Q: What does optB86b-vdW give for the (100) ScNbSi surface [No. 129] (slab thickness = 5.8 Å) (remark: doubtful: it includes the strain energy of another functional's geometry)?
A: The surface formation energy is 2.2 J/m^2.